Simulation summary

Compound & System & Method & Remark & log10(R_W(110)/R_Si3N4) for uptake at 150 °C & log10(R_W(110)/R_Si3N4) for uptake at 250 °C & log10(R_W(110)/R_Si3N4) for uptake at 350 °C \\
\hline
bare W(110) versus amorphous Si3N4 with 4.3 NH2 and 4.3 NH per nm² & initial uptake of tetrakis(dimethylamido)hafnium after the inhibitor acetylacetone (enol) (100 Pa; a full layer wherever it stays), precursor at 10 Pa & transition-state theory on r2SCAN+rVV10 (no better than guessing on published processes) & this method missed its lab check on sticking probabilities; first steps on ideal surfaces, not a film's selectivity; one patch of a glass that a learned potential made; the slab has a lower form; this approach missed its lab check on selectivity; uptake on W(110) may be too high & -20.6 & -17.0 & -14.4 \\